Simulation summary

In4Ga2AlP7 (space group R3m), -0.5% uniaxial strain along [1-100] | GGA-PBEsol | m_h* (harmonic average over directions): 0.188 m_e | energy difference ΔE with respect to the unstrained lattice: 0.195 meV per atom | uniaxial stress (tension positive): -0.502 GPa
Cd2GeSiN4 (space group I-42m), +3% biaxial strain in the (001) plane | MS-B86bl | m_h* (harmonic average over directions): 1.682 m_e
MgSc2SiO6 (space group R-3) | optB88-vdW (remark: doubtful) | m_h* (harmonic average over directions): 2.391 m_e
CsLi3Ta4O12 (space group Im-3) | GGA-PBEsol | m_h* (harmonic average over directions): 0.897 m_e | Hill shear modulus: 107.3 GPa | isotropic Young's modulus in the Voigt–Reuss–Hill (VRH) scheme: 249.9 GPa | second-order elastic constant C11: 339.2 GPa | second-order elastic constant C12: 16.38 GPa
C8H18N2Te4 (space group C2/m), +1.5% biaxial strain in the (100) plane | LDA | m_h* (harmonic average over directions): 1.107 m_e
ScHSSe (space group Cmc21), +3% biaxial strain in the (010) plane | r2SCAN+rVV10 (remark: doubtful) | m_h* (harmonic average over directions): 0.714 m_e
Ta2Se5 (space group Pmmn) | rVV10 | m_h* (harmonic average over directions): 0.743 m_e
LiSn2Cl5 (space group P1) | r²SCAN (remark: doubtful) | m_h* (harmonic average over directions): 1.092 m_e
Ag2CO3 (space group P21/m), +1.5% uniaxial strain along [100], other dimensions held | LAK (remark: doubtful) | m_h* (harmonic average over directions): 1.291 m_e
Hf3Pt2NiSi3 (space group P3m1) | r²SCAN | m_h* (harmonic average over directions): 0.542 m_e | Hill shear modulus: 79.14 GPa | isotropic Young's modulus in the Voigt–Reuss–Hill (VRH) scheme: 205.8 GPa | second-order elastic constant C11: 280.2 GPa | second-order elastic constant C12: 122.1 GPa
YSc2AlN4 (space group Pmmm) | optB88-vdW | m_h* (harmonic average over directions): 0.385 m_e
C5RuSe5 (space group C2/c) | GGA-PBEsol | m_h* (harmonic average over directions): 1.032 m_e
Cs2InBr5 (space group P4/mmm) | r²SCAN (remark: doubtful) | m_h* (harmonic average over directions): 1.278 m_e
KAgHgS2 (space group C2/m), +3% biaxial strain in the (010) plane | mBJ (remark: doubtful) | m_h* (harmonic average over directions): 0.723 m_e
KYNiCl6 (space group P312) | GGA-PBEsol (remark: doubtful) | m_h* (harmonic average over directions): 4.727 m_e
Ba3In2O5Se (space group P4/mmm) | GGA-PBEsol | m_h* (harmonic average over directions): 0.669 m_e | Hill shear modulus: 35.16 GPa | isotropic Young's modulus in the Voigt–Reuss–Hill (VRH) scheme: 91.98 GPa | second-order elastic constant C11: 152.2 GPa | second-order elastic constant C12: 92.51 GPa